WCr2MnB4 (Imm2, orthorhombic) (spin polarization neglected) was studied in DFT-PBE, where its shear modulus μ equals 174 GPa and its Young modulus equals 440 GPa.